Formula & Space group & Case & Functional & Remark & Result & measured \\
\hline
wurtzite ZnO with Hf on 2.08% of the cation sites and compensating vacancies on 2.08% of the cation sites & - & stress-free, one quasi-random Zn46HfO48 cell & DFT (LDA) & not checked against measurements & lattice parameter a 3.200 Å; c-axis lattice constant 5.141 Å & - \\
Lu-doped layered hexagonal AlN (50% of cation sites, layers held flat) & - & unstressed, disorder represented by a single Al$_{24}$Lu$_{24}$N$_{48}$ quasirandom cell & DFT-r2SCAN & not checked against measurements & lattice parameter a 3.593 Å; c-axis lattice constant 4.562 Å & - \\
periodic stack of TiO$_2$ and GeO$_2$ (001) layers sharing one rutile lattice & - & 1 and 1 cation planes in turn, stress-free, space group Cmmm, the ideal rutile cell's axes a ≤ b & DFT (LDA) & not checked against measurements & lattice parameter a 4.495 Å; unit cell parameter b 4.495 Å; c lattice parameter 2.871 Å; cell volume per formula unit 29.00 Å³; maximum lattice angle deviation from 90° 0.2 degrees & - \\
Gd-doped polar orthorhombic HfO$_2$ (Pca2₁) with Gd on 6.25% of cation sites and charge-compensating vacancies on 1.56% of O sites & - & (001) film, biaxial strain ε = -1%, one quasi-random cation arrangement in a Hf$_{30}$Gd$_2$O$_{63}$ cell & r2SCAN+rVV10 & not checked against measurements & lattice parameter a 5.198 Å; b-axis lattice parameter 4.986 Å; c-axis lattice constant 5.110 Å & - \\
Ta$_2$AlC & P6$_3$/mmc & - & DFT-r2SCAN & - & lattice parameter a 3.078 Å; c lattice constant 13.936 Å & a = 3.07, c = 13.8 Å (MAX phase) \\
TiO$_2$ (rutile phase, 8-f.u. supercell, 1 Ti replaced with Si) & - & P1 structure, (101) film constrained to the SnO$_2$ lattice, directions refer to the ideal rutile unit cell & DFT-PBEsol & not checked against measurements & lattice parameter a 4.797 Å; unit cell parameter b 4.769 Å; c lattice parameter 2.875 Å; cell volume per formula unit 32.82 Å³; maximum lattice angle deviation from 90° 3.6 degrees & - \\
Zn-Hf co-doped wurtzite Al$_{0.75}$Sc$_{0.25}$N with 4.17% Zn and 4.17% Hf on the cation sites & - & unstressed, disorder represented by a single Al$_{32}$Sc$_{12}$Hf$_2$Zn$_2$N$_{48}$ quasirandom cell & DFT-PBEsol & not checked against measurements & lattice parameter a 3.254 Å; c-axis lattice constant 5.000 Å & - \\
perovskite-phase CaTiO$_3$ & - & (110)-oriented film under -2% biaxial strain, Pnma phase, pseudocubic axes with a ≤ b & r2SCAN+rVV10 & not checked against measurements & lattice parameter a 3.811 Å; unit cell parameter b 3.811 Å; c lattice parameter 3.733 Å; cell volume per formula unit 54.16 Å³; average cation–anion–cation bond angle between linked octahedra 153.3 degrees; maximum lattice angle deviation from 90° 2.3 degrees & - \\
B-doped layered hexagonal Al$_{0.67}$Sc$_{0.33}$N (12.5% of cation sites, layers held flat) & - & unstressed, disorder represented by a single Al$_{26}$Sc$_{16}$B$_6$N$_{48}$ quasirandom cell & DFT (LDA) & not checked against measurements & lattice parameter a 3.340 Å; c-axis lattice constant 4.357 Å & - \\
Mg-Ta co-doped wurtzite AlN with 16.7% Mg and 8.33% Ta on the cation sites & - & (0001) film, biaxial strain ε = -2%, one quasi-random cation arrangement in an Al$_{36}$Mg$_8$Ta$_4$N$_{48}$ cell & DFT-r2SCAN & not checked against measurements & lattice parameter a 3.120 Å; c-axis lattice constant 5.106 Å & - \\
Heusler Ni$_2$NbGa & - & - & DFT-r2SCAN & the lattice has imaginary phonons at 295 K in one or more functionals & lattice parameter a 5.934 Å & a = 5.958 Å (Cu2MnAl type) \\
wurtzite GaN containing 4.17 at.% yttrium relative to total cations & - & unstressed, disorder represented by a single Ga$_{46}$Y$_2$N$_{48}$ quasirandom cell & DFT-r2SCAN & not checked against measurements & lattice parameter a 3.210 Å; c-axis lattice constant 5.209 Å & - \\
B32 LiCd & - & - & DFT-PBEsol & - & lattice parameter a 6.603 Å & a = 6.701 Å (NaTl type (B32)) \\
Y-doped layered hexagonal GaN (33.3% of cation sites, layers held flat) & - & lattice-matched in plane to wurtzite (0001), biaxially strained by -3%, one SQS supercell (Ga$_{32}$Y$_{16}$N$_{48}$) & r2SCAN+rVV10 & not checked against measurements & lattice parameter a 3.296 Å; c-axis lattice constant 5.894 Å & - \\
Al-doped rutile TiO$_2$ with 2 Al replacing Ti and 1 O vacancy per 16 formula units & - & most stable of the arrangements considered, (110) epilayer, 50% of the pseudomorphic strain on SnO$_2$, symmetry Cm, ideal rutile lattice directions, a no longer than b & DFT (LDA) & not checked against measurements; the rutile cell can't hold a distortion that may lower it; for one orientation of the dopants & lattice parameter a 4.531 Å; unit cell parameter b 4.531 Å; c lattice parameter 3.052 Å; cell volume per formula unit 31.31 Å³; maximum lattice angle deviation from 90° 1.5 degrees & - \\
perovskite CaTiO$_3$:Y,Nb (1 Y_Ti + 1 Nb_Ti per 8 f.u.) & - & lowest-energy config. found, stress = 0, SG P1, pseudocubic a ≤ b ≤ c & DFT (LDA) & not checked against measurements & lattice parameter a 3.818 Å; unit cell parameter b 3.820 Å; c lattice parameter 3.834 Å; cell volume per formula unit 55.89 Å³; average cation–anion–cation bond angle between linked octahedra 149.7 degrees; maximum lattice angle deviation from 90° 1.6 degrees & - \\